Simulation summary

CoGeNiSi [P21/m] ([001] axis strained uniaxially by +1.5%) was studied in DFT (PBE), where its lattice constant a equals 5.241 Å, its lattice constant b equals 3.267 Å, its lattice constant c equals 6.012 Å, its density equals 7.045 g/cm³, its mean distance to the nearest neighbour equals 2.310 Å and its shortest distance from Si to its first shell of neighbours equals 2.263 Å.
Ge2O8PbSi [Cmm2] was studied in PET-OMAD-S (machine-learned potential) (remark: without LO-TO splitting), where its highest zone-center phonon equals 806 cm⁻¹.
ordered SnS0.5Se0.5 [R-3m] (fixed Cd2SSe cell) was studied in DFT (PBE), where its calculated band gap equals 0.00 eV.
Within DFT (PBE), magnesium iron oxide (MgFeO2) [R-3m] is found to have a density of states within about 0.2 eV of the Fermi level of 0.435 states/eV per atom, a mean Fermi velocity of 1.944 10⁵ m/s, a spin polarisation near the Fermi level of -100 % and a largest spin moment on one atom of 3.500 μB.